We ran r²SCAN on Sc2CoNiAl4 in Amm2, no. 38 and found that its 44 component of the elastic stiffness tensor in Voigt notation is 61.1 GPa, its 55 component of the elastic stiffness tensor in Voigt notation is 76.7 GPa and its 66 component of the elastic stiffness tensor in Voigt notation is 116 GPa.
We ran r2SCAN+U on Bi25FeO39 in P1, no. 1 and found that its 45 component of the elastic stiffness tensor in Voigt notation is -10.2 GPa, its 46 component of the elastic stiffness tensor in Voigt notation is 0.1 GPa and its 56 component of the elastic stiffness tensor in Voigt notation is -1.1 GPa.